Calculated properties

Crystal; System; Theory; Remark; Harmonic O-H stretch wavenumber [cm-1]; O-H bond length [Å]; Bader charge of H [e]
interstitial H in amorphous In-Ga-Zn oxide (In:Ga:Zn = 4:1:1); charge +1, as a hydroxyl whose O is bonded to Ga at 1.93 Å, In at 2.25 Å, with the next O 2.3 Å from H; r2SCAN; "a learned potential made the glass; this method's wavenumbers just missed their lab check"; 3670; 0.971; 0.59
H_i in a melt-quenched a-InGaZnO₄ model, dT/dt = -3 K/ps during the quench; charge +1, hydroxyl O bonded to In at 2.19, 2.21 and 2.25 Å, next O at 1.49 Å from H; r2SCAN; "a learned potential made the glass; this method's wavenumbers just missed their lab check"; 2608; 1.021; 0.63
interstitial H in amorphous In-Ga-Zn oxide (In:Ga:Zn = 5:1:3); charge +1, as a hydroxyl whose O is bonded to Zn at 2.03 Å, Zn at 2.08 Å, In at 2.28 Å, with the next O 1.71 Å from H; r2SCAN; "a learned potential made the glass; this method's wavenumbers just missed their lab check"; 3120; 0.996; 0.61
hydrogen interstitial defect in a-In-Zn-O, In/Zn = 2/1; in charge state -1, bonded as H–O(In)2 with O–In distances 2.17, 2.20 Å, next O 2.06 Å from H; r2SCAN; "a learned potential made the glass; this method's wavenumbers just missed their lab check"; 3625; 0.972; 0.58
interstitial H in amorphous In-Ga-Zn oxide (In:Ga:Zn = 2:1:3); charge +1, as a hydroxyl whose O is bonded to Zn at 2.01 Å, Zn at 2.01 Å, Zn at 2.02 Å, with the next O 2.03 Å from H; r2SCAN; "a learned potential made the glass; this method's wavenumbers just missed their lab check"; 3625; 0.971; 0.58
interstitial H in amorphous In-Ga-Zn oxide (In:Ga:Zn = 3:1:1); charge -1, as a hydroxyl whose O is bonded to Ga at 1.88 Å, Ga at 2.02 Å, with the next O 1.97 Å from H; r2SCAN; "a learned potential made the glass; this method's wavenumbers just missed their lab check"; 3534; 0.975; 0.60
interstitial H in amorphous In-Ga-Zn oxide (In:Ga:Zn = 3:2:1); charge +1, as a hydroxyl whose O is bonded to In at 2.16 Å, In at 2.30 Å, In at 2.37 Å, with the next O 2.13 Å from H; r2SCAN; "a learned potential made the glass; this method's wavenumbers just missed their lab check"; 3519; 0.979; 0.60
hydrogen interstitial defect in amorphous In-Ga-Zn oxide of metal composition In:Ga:Zn = 3:1:2; in charge state -1, bonded as H–O(In)2 with O–In distances 2.14, 2.19 Å, next O 2.93 Å from H; r2SCAN; "a learned potential made the glass; this method's wavenumbers just missed their lab check"; 3364; 0.979; 0.49
interstitial H in amorphous Ga-Zn oxide (Ga:Zn = 1:2); charge -1, as a hydroxyl whose O is bonded to Ga at 1.94 Å, Zn at 2.04 Å, Zn at 2.10 Å, with the next O 2.09 Å from H; r2SCAN; "a learned potential made the glass; this method's wavenumbers just missed their lab check"; 3447; 0.983; 0.61
hydrogen interstitial defect in a-In-Ga-O, In/Ga = 3/1; in charge state -1, bonded as H–O(Ga)(In)2 with O–Ga 2.03 Å and O–In 2.29, 2.32 Å, next O 2.4 Å from H; r2SCAN; "a learned potential made the glass; this method's wavenumbers just missed their lab check"; 3724; 0.966; 0.57
hydrogen interstitial defect in a-In-W-O, In/W = 14/1; charge -1, hydroxyl O bonded to In at 2.20, 2.26 and 2.31 Å, next O at 2.35 Å from H; r2SCAN; "a learned potential made the glass; this method's wavenumbers just missed their lab check"; 3647; 0.970; 0.56
interstitial H in amorphous In-Ga-Zn oxide (In:Ga:Zn = 2:1:1); charge +1, as a hydroxyl whose O is bonded to In at 2.17 Å, In at 2.25 Å, In at 2.29 Å, with the next O 2.56 Å from H; r2SCAN; "a learned potential made the glass; this method's wavenumbers just missed their lab check"; 3739; 0.967; 0.59
hydrogen interstitial defect in amorphous In-Ga-Zn oxide of metal composition In:Ga:Zn = 2:3:1; Q = -1, μ_3-hydroxo, r(Ga–O) = 2.01, 2.14 Å, r(Zn–O) = 2.05 Å, shortest r(H···O′) = 1.75 Å; r2SCAN; "a learned potential made the glass; this method's wavenumbers just missed their lab check"; 3048; 1.000; 0.63
interstitial H in amorphous In-Ga oxide (In:Ga = 2:1); charge -1, as a hydroxyl whose O is bonded to In at 2.16 Å, In at 2.21 Å, with the next O 2.02 Å from H; r2SCAN; "a learned potential made the glass; this method's wavenumbers just missed their lab check"; 3612; 0.971; 0.60
H interstitial in amorphous In₂O₃; charge -1, hydroxyl O bonded to In at 2.16, 2.28 and 2.40 Å, next O at 1.49 Å from H; r2SCAN; "a learned potential made the glass; this method's wavenumbers just missed their lab check"; 2532; 1.028; 0.61
H interstitial in amorphous Ga₂O₃; in charge state +1, bonded as H–O(Ga)2 with O–Ga distances 1.90, 2.01 Å, next O 2.17 Å from H; r2SCAN; "a learned potential made the glass; this method's wavenumbers just missed their lab check"; 3671; 0.969; 0.59
hydrogen interstitial defect in amorphous In-Ga-Zn oxide of metal composition In:Ga:Zn = 4:2:3; in charge state -1, bonded as H–O(In)2 with O–In distances 2.14, 2.20 Å, next O 1.88 Å from H; r2SCAN; "a learned potential made the glass; this method's wavenumbers just missed their lab check"; 3362; 0.983; 0.58
hydrogen interstitial defect in a-In-Zn-O, In/Zn = 5/1; -1 charge state, Zn–OH–In hydroxyl, d(Zn–O) = 1.91 Å, d(In–O) = 2.10 Å, d(H···O) = 1.56 Å to the next O; r2SCAN; "a learned potential made the glass; this method's wavenumbers just missed their lab check"; 2834; 1.005; 0.62
interstitial H in amorphous In-Sn-Zn oxide (In:Sn:Zn = 3:1:2); charge +1, as a hydroxyl whose O is bonded to Zn at 2.02 Å, Zn at 2.18 Å, In at 2.24 Å, with the next O 2.13 Å from H; r2SCAN; "a learned potential made the glass; this method's wavenumbers just missed their lab check"; 3656; 0.971; 0.59
interstitial H in amorphous Ga-Zn oxide (Ga:Zn = 1:1); charge +1, as a hydroxyl whose O is bonded to Ga at 1.90 Å, Zn at 2.14 Å, Zn at 2.33 Å, with the next O 1.73 Å from H; r2SCAN; "a learned potential made the glass; this method's wavenumbers just missed their lab check"; 3219; 0.989; 0.61
interstitial H in amorphous In-Ga oxide (In:Ga = 1:2); charge +1, as a hydroxyl whose O is bonded to Ga at 1.89 Å, In at 2.22 Å, with the next O 1.59 Å from H; r2SCAN; "a learned potential made the glass; this method's wavenumbers just missed their lab check"; 3076; 0.995; 0.62
hydrogen interstitial defect in amorphous In-Ga-Zn oxide of metal composition In:Ga:Zn = 1:4:1; in charge state -1, bonded as H–O(Ga)(Zn)2 with O–Ga 1.92 Å and O–Zn 2.17, 2.31 Å, next O 1.55 Å from H; r2SCAN; "a learned potential made the glass; this method's wavenumbers just missed their lab check"; 3243; 0.984; 0.62
hydrogen interstitial defect in amorphous In-Ga-Zn oxide of metal composition In:Ga:Zn = 2:2:1; charge state +1, hydroxyl group, bonds O–Zn 2.02 Å, O–Ga 2.03 Å, O–In 2.30 Å, nearest H···O contact 2.12 Å; r2SCAN; "a learned potential made the glass; this method's wavenumbers just missed their lab check"; 3623; 0.971; 0.58
interstitial H in amorphous In-Ga-Sn-Zn oxide (In:Ga:Sn:Zn = 2:1:1:2); charge -1, as a hydroxyl whose O is bonded to In at 2.22 Å, In at 2.27 Å, In at 2.34 Å, with the next O 2.06 Å from H; r2SCAN; "a learned potential made the glass; this method's wavenumbers just missed their lab check"; 3480; 0.978; 0.59